Computed values

Crystal  Case  Theory  Remark  Core-level Al 2p3/2 binding-energy shift (relative to the substrate's own line) [eV]
amorphous Al₂O₃ surface at a coverage of 7.2 OH per nm²  surface Al atom (bonded to 4 O; 3.0 Å below the surface's top heavy atom; one of 4 alike)  PBEsol ΔSCF on r2SCAN+rVV10 geometries  one small patch, and a learned potential made the glass; the surface is metastable, as it has a lower form  0.16